First-principles data

formula & space group & method & computed VBM–CBM gap [eV] \\
\hline
In6P5As & #5 & r2SCAN-L & 0.71 \\
PdAg5 & Cmmm & HSE06 & 0.00 \\